Simulation summary

A sheet of TeSe2 (space group R-3m) (3 layers) was studied in rVV10, where its electron affinity equals 5.5 eV. A neutral Pd-on-In antisite in PdCu4In (space group F-43m) (24-atom cell) was studied in OFR2, where its density of states within about 0.4 eV of the Fermi level equals 0.393 states/eV per atom. Within r2SCAN meta-GGA, a Cs2SiH6(11-20) slab (space group P-3m1) (film thickness 5.7 Å) is found to have a surface energy of 0.3 J/m2. an AgInSe2(010) slab (space group Pna2_1) (film thickness 4.3 Å) was studied in optB86b-vdW, where its electron affinity equals 4.1 eV. Within DFT (PBEsol), a (001) thin film of NiAu2Zn2 (~11 Å thick, indexed on the ordered crystal's axes, outermost Zn replaced by Mg) is found to have a work function of 3.5 eV. Within DD-r²SCANH, neutral antisite Rb on the Sr sublattice in Rb2SrCaAs2 (space group P-4m2) (supercell of 24 atoms) is found to have a calculated widest gap near the Fermi level of 1.434 eV, a calculated gap between filled and empty levels of 0.000 eV, a net spin moment of the cell of 1 μB and a largest spin moment on one atom of 0.183 μB. cubic BaFeO3 was studied in DFT (PBEsol), where its density of states within about 0.4 eV of the Fermi level equals 0.252 states/eV per atom, its spin polarisation near the Fermi level equals -23.12 % and its largest spin moment on one atom equals 2.778 μB. Within r²SCAN+SOC, a neutral Ag vacancy defect (site 1 of 2) in Ag4GeSb3Te8 (space group R-3m) (supercell of 32 atoms) is found to have a density of states within about 0.4 eV of the Fermi level of 0.327 states/eV per atom. Within r2SCAN meta-GGA, a Ni2CuAl(110) slab (space group Pmmm) (film thickness 8.2 Å) is found to have a mean distance to the nearest neighbour of 2.424 Å, a distance between the film's outermost nuclei of 6.444 Å and a shortest distance between two atoms of 2.389 Å. Within DFT (PBEsol), Zr13V2Ni12Al3 (space group P1) (close pair) is found to have a shortest distance between the two V atoms of 3.301 Å. Within WC, a neutral F vacancy defect (1-fold site) in BaAg2TiF8 (space group P2/m) (supercell of 36 atoms) (remark: doubtful: the moment doesn't fit the electron count, so bands are partly filled on this k-mesh) is found to have a net spin moment of the cell of 0.890 μB and a largest spin moment on one atom of 0.617 μB. Within HISS, Zr2TiIr2In3 (space group Amm2) is found to have a density of states within about 0.2 eV of the Fermi level of 0.152 states/eV per atom. Within r²SCAN+D3(BJ)-ATM, the (100) surface of Mg5Zn4 (space group I4/mmm) (4.4 Å film) is found to have a work function of 3.7 eV. Within HSE06 hybrid DFT, the (110) surface of TiRu3RhAl3 (space group P4mm) (10.6 Å film) is found to have a density of states within about 0.2 eV of the Fermi level of 0.382 states/eV per atom. A neutral H interstitial defect in BaSrAl4O8 (space group Imm2) (28-atom cell, μi = μi(pure element)) was studied in r2SCAN meta-GGA (remark: doubtful: this method may have relaxed the cell to another structure than the given one), where its defect formation energy equals 2.5 eV. La2Pd4Zn3Hg (space group C222) was studied in r2SCAN meta-GGA, where its energy of formation equals -0.6 eV/atom. An ultrathin sheet of PdSnSe3 (space group P2_1/m) (layer count 2) was studied in HSE06+D3(BJ) (remark: doubtful: the k-mesh, or the interpolation on it, may be too coarse), where its density of states within about 0.2 eV of the Fermi level equals 0.275 states/eV per atom. Fe2PtNi (space group I4/mmm) was studied in r²SCAN+rVV10 (remark: doubtful: it includes the strain energy of another functional's geometry), where its energy of formation equals -0.2 eV/atom. Substitutional Sr on the K site in KLa2TaO6 (space group R3) (1 out of 4) was studied in SOGGA, where its net spin moment of the cell equals 1 μB and its largest spin moment on one atom equals 0.358 μB. Within PET-OMAD-S (machine-learned potential), Zr3Ti3GeSi2 (space group P-62m) is found to have a volume of 17 Å³/atom. SrGeV2O8 (space group C2/m) was studied in HSE06 hybrid DFT, where its volume equals 14 Å³/atom. PtNi2PdGe2Si2 (space group I4mm) was studied in PET-OMat-S (machine-learned potential), where its energy of formation equals -0.4 eV/atom. a LaRhAl2(001) slab (space group Cmcm) (film thickness 10.9 Å) was studied in HSE06 hybrid DFT, where its work function equals 3.9 eV. Substitutional Sn on the P site in montebrasite (LiHAlPO5) (1 out of 4) was studied in HSE06 hybrid DFT, where its calculated widest gap near the Fermi level equals 3.639 eV, its calculated gap between filled and empty levels equals 2.508 eV, its net spin moment of the cell equals 1 μB and its largest spin moment on one atom equals 0.797 μB. Within r2SCAN meta-GGA, substitutional Nb on the Ti site in TiRuPtAl (space group P4mm) (1 out of 8) is found to have a lattice constant a of 3.154 Å, a lattice constant c of 5.851 Å, a mean distance from the doped site to its 14 nearest neighbours of 2.868 Å and a change in volume per atom of 0.764 %. Within vdW-DF3-opt1, Hf2Nb2SeS3Te4 (space group P1) (remark: doubtful: the average over energy may be far from the value at the Fermi level itself, and can even change the other way) is found to have a density of states within about 0.4 eV of the Fermi level of 0.492 states/eV per atom. Within r²SCAN+D3(BJ), a neutral S vacancy defect (site 2 of 2) in TaS2H (space group R3m) (28-atom cell, μi = μi(pure element)) is found to have a defect formation energy of 3.0 eV. The (010) surface of TiV2Mn (space group Immm) (12.4 Å film) was studied in r2SCAN meta-GGA, where its density of states within about 0.2 eV of the Fermi level equals 1.075 states/eV per atom. Neutral antisite Si on the Ge sublattice in VW2GeSi5 (space group I4mm) (supercell of 36 atoms) was studied in r2SCAN meta-GGA, where its density of states within about 0.4 eV of the Fermi level equals 0.245 states/eV per atom. Within DFT-LDA, a MoIr(110) slab (space group P4/mmm) (film thickness 5.8 Å) is found to have a density of states within about 0.2 eV of the Fermi level of 1.247 states/eV per atom. Within HSE06 hybrid DFT, neutral antisite Si on the C sublattice in Ge5Si2C (space group Cm) (supercell of 32 atoms) is found to have a density of states within about 0.4 eV of the Fermi level of 0.012 states/eV per atom. Within B1WC, substitutional Hg on the Zn site in chalcopyrite ZnSiAs2 (space group I-42d) (1 out of 16) is found to have a calculated widest gap near the Fermi level of 1.825 eV and a calculated gap between filled and empty levels of 1.825 eV. In the lab, undoped ZnSiAs2 (chalcopyrite, I-42d) shows a band gap of 1.7 eV (300 K, direct).